{"compound": "Fe₉O₁₀", "space_group": "P-1, #2", "method": "r2SCAN+U, quasi-harmonic to first order", "mean linear thermal expansion at 300 K by r2SCAN+U [10⁻⁶/K]": 9.7, "mean linear thermal expansion from 300 to 1000 K by r2SCAN+U [10⁻⁶/K]": 11.1, "mean Grüneisen parameter at 300 K by r2SCAN+U": 1.42, "thermal pressure coefficient at 300 K by r2SCAN+U [MPa/K]": 4.64}